Calculated properties

Task: estimate the r2SCAN meta-GGA result for CoBa2N2 (I4/mmm, #139).
Answer: G 27.3 GPa, modulus of elasticity 71.5 GPa, Poisson ratio (ν) 0.31, ρ 5.46 g/cm³, B 61.5 GPa and universal anisotropy index (5G_V/G_R + K_V/K_R − 6) 0.36

Task: estimate the r2SCAN meta-GGA result for InPt6Sc12 (Im-3, #204).
Answer: Sc 3d contribution to N(E_F) in states per eV per Sc atom 0.92, Pt 5d contribution to N(E_F) in states per eV per Pt atom 0.078, In 5s contribution to N(E_F) in states per eV per In atom 0.005 and In 5p contribution to N(E_F) in states per eV per In atom 0.23

Task: estimate the r2SCAN meta-GGA result for Rh2La3Ge3 (Cmcm, #63).
Answer: elastic constant C44 27.1 GPa, elastic constant C55 22.2 GPa and elastic constant C66 12.1 GPa

Task: estimate the r2SCAN meta-GGA result for LiTaTe3O12 (P1).
Answer: bandgap calculated with spin–orbit coupling (SOC) 2.47 eV